Compound & Space group & System & measured & Functional & Computed smallest direct gap [eV] \\
\hline
SnO & Pmn2₁, orthorhombic & +2.25% shear deformation between [100] and [010] & unstrained SnO (P4/nmm): smallest direct gap 2.27 eV & HISS & 3.050 \\